DFT results

Compound & Space group & Method & Formation enthalpy [eV per atom] \\
\hline
KB12Si & #123 & DFT-PBEsol & 0.22 \\